Calculated properties

Q: What does PBEsol give for the band of the O-H stretch of OH bonded to Mg and Si (one mode per cell) at the reacting site after the step Mg-O-H* + HfCl4 → Mg-O-HfCl3* + HCl (earlier: MgCp2 binds at O-H and loses Cp as CpH, then H2O replaces the grafted group's Cp with OH, releasing CpH) on OH-terminated α-cristobalite SiO2(101) with 4.9 single Si-OH groups per nm² (1.6 nm² cell) (remark: such values missed their lab check in r2SCAN+rVV10; the product may have lower forms)?
A: The band position (harmonic approximation) is 3602 cm-1.